DFT results

amorphous In-Ga oxide (In:Ga = 1:2), O atom (bonded to 3 In and 1 Ga at 1.88 to 2.51 Å), defect-free, quenched sample 3 / LAK on r²SCAN geometries (remark: such values missed their lab check; a learned potential made the glass; the sign means little, as η is near 1) / quadrupole coupling C_Q of ¹⁷O -1.91 MHz
amorphous In-Ga-Zn-O (In:Ga:Zn = 2:1:3), O atom (bonded to 1 In and 3 Zn; 3.82 Å from the defect) at interstitial H (charge +1; as a hydroxyl; nearest metals Zn at 2.2 Å, Zn at 2.4 Å, Zn at 2.4 Å, Zn at 2.5 Å and Zn at 3.2 Å) / r²SCAN (remark: such values missed their lab check; a learned potential made the glass; includes a lasting rearrangement of the glass) / quadrupole coupling C_Q of ¹⁷O 1.94 MHz / field-gradient asymmetry η 0.85
amorphous indium gallium oxide with an atomic In:Ga ratio of 2:1, O atom (bonded to 1 In and 2 Ga; to 2 In and 2 Ga without the defect; 3.88 Å from the defect) at an O vacancy (charge 0; the missing O was bonded to 1 In and 2 Ga; nearest metals In at 1.5 Å, Ga at 1.9 Å, In at 3.2 Å, Ga at 3.2 Å and Ga at 3.4 Å) / r²SCAN (remark: such values missed their lab check; a learned potential made the glass; includes a lasting rearrangement of the glass) / quadrupole coupling C_Q of ¹⁷O 4.55 MHz / field-gradient asymmetry η 0.39
amorphous In-Ga oxide (In:Ga = 3:1), O atom (bonded to 4 In at 2.09 to 2.56 Å), defect-free, quenched sample 6 / r²SCAN with semicore states (remark: such values missed their lab check; a learned potential made the glass; the sign means little, as η is near 1) / quadrupole coupling C_Q of ¹⁷O -2.37 MHz
amorphous-phase Ga2O3, O atom (bonded to 3 Ga; 3.42 Å from the defect) at an O vacancy holding two H (charge +2; as one H on metal and a hydroxyl; the missing O was bonded to 3 Ga; nearest metals Ga at 1.9 Å, Ga at 2.3 Å, Ga at 2.5 Å, Ga at 2.7 Å and Ga at 2.9 Å) / HSE06 on r²SCAN geometries (remark: such values missed their lab check; a learned potential made the glass) / quadrupole coupling C_Q of ¹⁷O 6.61 MHz
amorphous In-Ga-Zn-O (In:Ga:Zn = 1:1:4), O atom (bonded to 2 In and 2 Zn; 4.00 Å from the defect) at an O vacancy holding one H (charge -1; as H on metal; the missing O was bonded to 1 Ga and 2 Zn; nearest metals Ga at 1.6 Å, Zn at 1.7 Å, Zn at 2.3 Å, Zn at 3.1 Å and Zn at 3.2 Å) / LAK on r²SCAN geometries (remark: such values missed their lab check; a learned potential made the glass; metals trap two of the electrons, and in HSE06 such forms are almost never as stable as charge +1) / quadrupole coupling C_Q of ¹⁷O 3.38 MHz
amorphous In-Ga-Zn oxide (In:Ga:Zn = 3:2:1), O atom (bonded to 2 In and 1 Zn at 1.98 to 2.12 Å), defect-free, quenched sample 5 / r²SCAN with semicore states (remark: such values missed their lab check; a learned potential made the glass) / quadrupole coupling C_Q of ¹⁷O -3.80 MHz
amorphous gallium zinc oxide with an atomic Ga:Zn ratio of 2:1, O atom (bonded to 2 Ga and 1 Zn; 2.71 Å from the defect) at interstitial H (charge -1; as a hydroxyl; nearest metals Ga at 2.4 Å, Ga at 2.6 Å, Ga at 2.8 Å, Ga at 2.9 Å and Ga at 3.1 Å) / LAK on r²SCAN geometries (remark: such values missed their lab check; a learned potential made the glass; metals trap two of the electrons) / quadrupole coupling C_Q of ¹⁷O 4.83 MHz
amorphous InGaZnO4 (cooled at 3 K/ps), O atom (bonded to 2 Ga and 1 Zn; 3.43 Å from the defect) at an O vacancy (charge +2; the missing O was bonded to 1 Ga and 2 Zn; nearest metals Zn at 2.2 Å, Ga at 2.7 Å, Zn at 2.8 Å, Zn at 3.0 Å and Ga at 3.5 Å) / LAK on r²SCAN geometries (remark: such values missed their lab check; a learned potential made the glass; includes a lasting rearrangement of the glass) / quadrupole coupling C_Q of ¹⁷O 5.29 MHz
amorphous Ga-Zn oxide (Ga:Zn = 5:1), O atom (of a hydroxyl; neighbours Ga at 1.83 Å (which has 4 O), Ga at 1.92 Å (3 O); H at 1.054 Å; 1.05 Å from the defect) at interstitial H (charge -1; as a hydroxyl; nearest metals Ga at 2.3 Å, Ga at 2.4 Å, Ga at 2.6 Å, Ga at 2.7 Å and Zn at 3.1 Å) / r²SCAN (remark: such values missed their lab check; a learned potential made the glass; metals trap two of the electrons) / quadrupole coupling C_Q of ¹⁷O 5.96 MHz / field-gradient asymmetry η 0.46
amorphous In-Zn oxide (In:Zn = 5:1), O atom (bonded to 4 In; to 3 In without the defect; 3.23 Å from the defect) at interstitial H (charge -1; as a hydroxyl; nearest metals In at 2.6 Å, In at 3.0 Å, In at 3.0 Å, In at 3.3 Å and In at 3.3 Å) / HSE06 on r²SCAN geometries (remark: such values missed their lab check; a learned potential made the glass; the structure isn't a minimum in HSE06; it may ionize in a larger cell; metals trap two of the electrons, and in HSE06 such forms are almost never as stable as charge +1; includes a lasting rearrangement of the glass) / quadrupole coupling C_Q of ¹⁷O -3.37 MHz
amorphous In-Ga oxide (In:Ga = 1:1), O atom (bonded to 3 Ga; 2.73 Å from the defect) at an O vacancy (charge +2; the missing O was bonded to 1 In and 3 Ga; nearest metals Ga at 2.2 Å, Ga at 2.3 Å, Ga at 2.3 Å, In at 2.7 Å and Ga at 3.0 Å) / r²SCAN (remark: such values missed their lab check; a learned potential made the glass) / quadrupole coupling C_Q of ¹⁷O 6.13 MHz / field-gradient asymmetry η 0.19
amorphous-phase In2O3, O atom (bonded to 3 In; 3.79 Å from the defect) at interstitial H (charge -1; as H on metal; nearest metals In at 1.8 Å, In at 2.0 Å, In at 2.9 Å, In at 3.1 Å and In at 3.1 Å) / LAK on r²SCAN geometries (remark: such values missed their lab check; a learned potential made the glass; usually not the lowest form at this charge; includes a lasting rearrangement of the glass) / quadrupole coupling C_Q of ¹⁷O -3.20 MHz
amorphous indium zinc oxide with an atomic In:Zn ratio of 1:3, O atom (bonded to 1 In and 3 Zn; to 3 Zn without the defect; 2.45 Å from the defect) at interstitial H (charge -1; as H on metal; nearest metals Zn at 1.6 Å, Zn at 1.7 Å, Zn at 2.8 Å, Zn at 3.1 Å and Zn at 3.2 Å) / LAK on r²SCAN geometries (remark: such values missed their lab check; a learned potential made the glass; usually not the lowest form at this charge; includes a lasting rearrangement of the glass) / quadrupole coupling C_Q of ¹⁷O 2.31 MHz
amorphous In-Ga-Zn-O (In:Ga:Zn = 10:1:1), O atom (bonded to 4 In; 2.48 Å from the defect) at an O vacancy (charge 0; the missing O was bonded to 4 In; nearest metals In at 1.4 Å, In at 2.1 Å, In at 2.2 Å, In at 2.5 Å and In at 3.8 Å) / LAK on r²SCAN geometries (remark: such values missed their lab check; a learned potential made the glass; it may ionize in a larger cell) / quadrupole coupling C_Q of ¹⁷O -1.72 MHz
amorphous In-Ga-Zn-O (In:Ga:Zn = 3:1:1), O atom (bonded to 4 In at 2.10 to 2.26 Å), quenched sample no. 6, free of defects / r²SCAN with semicore states (remark: such values missed their lab check; a learned potential made the glass) / quadrupole coupling C_Q of ¹⁷O 1.95 MHz